First-principles data

crystal, space group, method, remark, effective mass of electrons [m₀]
SrCu2SiS4, I-42m, DFT (r2SCAN), doubtful, 0.51